Within PBEsol ΔSCF on r²SCAN+rVV10 geometries, a C atom (in C4H12HfN2; bonded to 3 H and N; one of 4 alike) of the adsorbed product of the step Hf(NMe2)3* → Hf(NMe2)2* + NMe2* (earlier: Hf(NMe2)4 dissociates at its bond to NMe2) on bare monoclinic HfO2(-111) (coverage 0.76 per nm²) (remark: its lab check passed, but had no case like this; the product may have lower forms) is found to have a C 1s BE (vs. E_vac of the adsorbate-free surface, one-point calibration to experiment) of 290.27 eV.